Simulation summary

H-terminated Si(110) (apart from the reaction site), band of the Si-H stretch of SiH2 bonded to two Si (2 modes per cell) at the reacting site before the step Si2H5* → SiH* + SiH4(g) (at two bonded surface atoms (Si-Si2H5 and Si-H)), 1.3 nm² cell; r2SCAN+rVV10 (remark: not checked against measurements; this method's intensities are noisy on Si and Ge, and weak ones by twofold or more); out-of-plane IR intensity per cell: 2.3 km/mol
diffusion of a vacancy on the Al sublattice along the Σ3 [1-10] symmetric tilt GB with a (111) boundary plane in CsCl-type IrAl; RPBE (remark: not checked against measurements); energy of the defect at the boundary minus that of the same defect in bulk IrAl: 1.61 eV
SiOₓ glass (x = 1.5, simulated as Si44O66), reaction Si-O + H2O → Si-OH + H-O of one molecule with one Si-O bond, at one 1.64 Å bond picked as typical, with the attacked Si bonded to 4 O, and the leaving O to 2 Si at an angle of 124° to the bond; r2SCAN+rVV10 (remark: barely checked against measurements; the glass is a bond-switching model; probably about 0.2 eV too low, to judge by coupled cluster on molecules; the highest of 2 saddles; a higher saddle may lie on the way); ΔE‡ (relative to the separated gas molecule and glass): 1.44 eV; E_TS − E(lowest state of the molecule beside the bond): 2.09 eV
α-quartz SiO2 in #154, interstitial vanadium diffusion, path: the lowest for long-range travel along one line, charge +2; r2SCAN (remark: not checked against measurements); E_m: 0.55 eV; migration volume (positive if pressure raises the barrier): -1.1 Å^3
V_O defect in the interface region of a-SiO2 on a-InGaZnO4, interface model 2, 1.7 Å into the amorphous SiO2 from interface 1, at a site bonded to 2 Si; HSE06 (remark: one site in one model; a metastable level; a nearby site is lower; a lower state of another sort isn't counted; includes a wider rearrangement of the stack; not converged with the cell's size; this method missed its lab check); E_t − E_v (+2/+1), a-InGaZnO4: 2.61 eV; CTL (+2/+1) depth below the a-InGaZnO4 CBM: 0.02 eV; E_t − E_v (+2/+1), a-SiO2: 3.98 eV; CTL (+2/+1) depth below the a-SiO2 CBM: 3.49 eV; E_t − E_v (+1/0), a-InGaZnO4: 1.84 eV; CTL (+1/0) depth below the a-InGaZnO4 CBM: 0.78 eV
amorphous Al2O3 with 7.2×10¹⁴ OH/cm², reaction [C2H3O2]* + Mo(CO)6 → [C2H3O2]Mo(CO)5* + CO at a full inhibitor layer of acetic acid (bound by AcOH + OH* → C2H3O2* + H2O; 5.4 per nm²), less one molecule per cell,, 1.11 nm² cell; ωB97M-V//r2SCAN+rVV10 (remark: not checked against measurements; one patch of a glass that a learned potential made; the reference layer relaxed to a lower form; the slab has a lower form); transition-state energy referenced to the reactants at infinite separation: 0.53 eV; surface reaction barrier starting from the adsorbed state: 1.33 eV; energy of the adsorbed products relative to the separated reactants: 0.00 eV; ΔE_r for non-interacting reactants going to non-interacting products: -0.11 eV
a-In–Ga–Zn–O with cation ratio In:Ga:Zn = 2:1:1, O atom (bonded to 3 In and 1 Zn; 3.87 Å from the defect) at an O vacancy holding two H (charge +2; as one H on metal and a hydroxyl; the missing O was bonded to 1 In, 1 Ga and 2 Zn; nearest metals In at 1.8 Å, Zn at 2.0 Å, Zn at 2.2 Å, Ga at 2.4 Å and Zn at 3.6 Å); HSE06 on r2SCAN geometries (remark: such values missed their lab check; a learned potential made the glass); C_Q (e²qQ/h) of ¹⁷O: -3.41 MHz
an O vacancy near the interface of amorphous HfO2 on amorphous In3GaZn2O8, 2.9 Å into the amorphous In3GaZn2O8 from interface 1, total charge 0, reaction: the O vacancy + H2 → 2 H on its cations; r2SCAN + transition-state theory with a kT/h prefactor (remark: one path at one site in one model; the reactants have a lower arrangement; not checked against measurements); log10(k_f/s⁻¹) with zero-point energy correction at 125 °C: 0.4; log10(k_f/s⁻¹) with zero-point energy correction at 400 °C: 5.8
F_O in a-InGaZnO4 (cooling rate 3 K/ps), at an O site originally bonded to Ga at 1.88 Å, Zn at 2.02 Å, Zn at 2.10 Å, In at 2.29 Å, Fermi level at the conduction band minimum, against ½F2 and ½O2; HSE06 (relaxed in HSE06) (remark: a learned potential made the glass; not checked against measurements; one site in one model); E_f (q = +1): -0.86 eV
the aqueous cleavage of the Ge-H bond of GeH(SiH3)F-H (a cluster model of SiGe) by HF2⁻, 3 further explicit waters, etchant at 1 mol/L, associative path; DLPNO-CCSD(T)/CBS//B3LYP-D4 plus ωB97M-V/SMD solvation (remark: this method missed its lab check); Gibbs energy change ΔG for forming the prereaction complex from the separated reactants at 25 °C: 20.6 kJ mol⁻¹; G_rel of the intermediate (adduct, 25 °C, separated reactants as reference): 22.3 kJ mol⁻¹; ΔG‡ of TS2 (Ge–H scission with H transfer, 25 °C) measured from the separated reactants: 134.3 kJ mol⁻¹; relative Gibbs energy of the post-reaction complex (25 °C, separated reactants as zero): 0.4 kJ mol⁻¹
bare Co(0001), ordered monolayer of the thiol C11H24S (R-SH → RS* + ½ H2, R = undecyl), 3.81 molecules per nm², 1 per cell; optB88-vdW on rev-vdW-DF2 geometries (remark: not checked against measurements; noisy by about 0.05 eV); bare-substrate work function: 5.23 eV
clean (0001) surface of ruthenium, O atom (in OS; bonded to S, and to Ru of the surface) of reacted SOCl2 (split into OS (on Ru) and 2 × Cl (on Ru)), coverage 0.99 per nm²; PBEsol ΔSCF on r2SCAN+rVV10 geometries (remark: not checked against measurements; other products may be lower); BE(O 1s) + Φ(adsorbate-free surface) − BE(O 1s, O bonded to S in SOCl2 gas): -4.02 eV
gas-phase reaction SiH3(CH2SiMe3) → SiH3 + CH2SiMe3; CCSD(T)//PBE0-D3(BJ); bond dissociation enthalpy at 298 K: 365.9 kJ mol⁻¹
dissociation of MoO2(HCl)(NH)Cl* into MoO2(NH)Cl* and HCl* on Mo/N-terminated β-Mo2N(001); rev-vdW-DF2 (remark: this method puts whole depositions too far uphill; the program warned about an electronic state); energy of reaction with all species adsorbed separately: -0.07 eV
otherwise clean Si(001)-2×1 with one Ga atom replacing the atom at the nearest equivalent top site not bonded to the site, reaction Cl* + H* → HCl(g) (recombinative desorption) at the two atoms of one dimer (Si-Cl and Si-H), 2.36 nm² cell; r2SCAN+rVV10 (remark: this method missed its lab check on barriers; a lower path may exist; no saddle was found); activation barrier: 2.93 eV
polar orthorhombic HfO2 with Ce substituting for 6.25% of the cations, (001) film at 0% biaxial strain, one quasi-random Hf30Ce2O64 cell; LDA (remark: not checked against measurements); average clamped static dielectric constant: 22.4; film k value (static, out-of-plane, fixed strain): 22.6; one third of the trace of the optical dielectric tensor: 5.34; ε_a at fixed strain (static, long axis): 20.0; clamped static relative permittivity along b: 24.5; ε_cc(0) at fixed strain, c being the polar axis: 22.6
[Ga(H3SiO4)(H2O)5]²⁺ complex in water, octahedral, singlet, ligand bound by 1 O, protonated at O ×3; ligand, in any protonation state: silicate; B3LYP-D4/C-PCM with 12 explicit outer waters; average Ga–O(ligand) bond length: 1.912 Å; mean gallium–oxygen distance for inner-sphere water ligands: 2.025 Å; number of hydrogen bonds accepted from the solute by outer-shell water molecules: 11; number of hydrogen bonds donated to the solute by outer-shell water molecules: 2
borophosphosilicate glass with three B and two P to 14 Si (modelled as Si28B6P4O75), reaction B-O + NH3 → B-NH2 + H-O of one molecule with one B-O bond, at one 1.38 Å bond picked for a low transition state, with the attacked B bonded to 3 O, and the leaving O to 1 B and 1 P at an angle of 140° to the bond, at the transition state; r2SCAN+rVV10 (remark: the glass is a bond-switching model; other bonds change too); imaginary frequency ν‡ with the rest of the glass network frozen: 141 cm-1; leaving-group distance d(B–O_lg) at the attacked B: 2.51 Å; d(B–N) between the attacked atom and the N from the molecule: 1.56 Å; distance of the transferred hydrogen atom from the molecule's nitrogen atom: 1.04 Å; r(leaving O···transferred H): 1.78 Å
ScBr on Al/Sc-terminated Al3Sc(111) at an initial Al adatom coverage of 13.8 × 10¹⁴ cm⁻², 1.16 nm² cell; rev-vdW-DF2 (remark: this method missed its lab check on clean surfaces); formation energy relative to Sc(s), HBr(g) and H2(g): -1.93 eV; change in adsorption energy relative to the clean surface (positive = weaker binding): 0.43 eV
AlN(10-10), with one OH on each top Al and one H on each top N, reacted SiCl4 (split into Cl3Si (on O) and Cl (with no bond to the surface)), coverage 1.08 per nm²; r2SCAN on r2SCAN+rVV10 geometries (remark: the surface is metastable, as it has a lower form; other products may be lower); change in vacuum level on adsorption (after minus before): 1.09 eV
TiN(100) (clean surface), tetrakis(dimethylamido)hafnium adsorbed on a full inhibitor layer of aniline (bound by aniline → C6H6N* + ½ H2; 4.5 per nm²), less one molecule per cell,, 1.78 nm² cell, gas at 10 Pa; transition-state theory on rev-vdW-DF2//r2SCAN+rVV10 (remark: not checked against measurements; with estimated vibrations); log10 θ_eq of the intact molecule at 250 °C, neglecting reactions: -10.4
polar orthorhombic ZrO2 with Si substituting for 6.25% of the cations, stress-free, one quasi-random Zr30Si2O64 cell; r2SCAN+rVV10; mean Si charge state from Bader partitioning, positive for electron loss: 3.30 e; mean Zr charge state from Bader partitioning, positive for electron loss: 2.69 e; mean O charge state from Bader partitioning, positive for electron loss: -1.36 e
aqueous cleavage of the Zn-O bond of Zn(OH)(H2O)2-OZn(OH)(H2O)2 (a cluster model of an oxide of In, Ga, Zn or Sn, such as IGZO or ITO) by NH2OH (by its O), 3 further explicit waters, etchant at 1 mol/L, a path on which the metal first binds the new group; LC-ωPBE-D3(BJ)/SMD//B3LYP-D4 (remark: this method missed its lab check; the metal has fewer neighbors than in many solids, so may react far more easily than its film; the metal may hold too few waters; ωB97M-V's barriers on metals are below measured ones; forms with a further bridge, which can be much lower, were left out); effective activation Gibbs energy at 25 °C (maximum rise above the lowest preceding minimum, reactants and off-path minima included): 47.9 kJ mol⁻¹; log10 of the Eyring rate constant per bond (s⁻¹) at 25 °C and 1 M etchant: 4.4
normal Si-Si bond near the interface between Si(001) and Si4O5N2, 0.1 Å into the amorphous Si4O5N2 from interface 2, total charge 0, reaction: Si-Si + H2 → Si-H + H-Si; r2SCAN (remark: one path at one site in one model; more than one step, with one saddle converged; not checked against measurements); TS energy referenced to the separated reactants, neutral site and gas-phase H2: 2.31 eV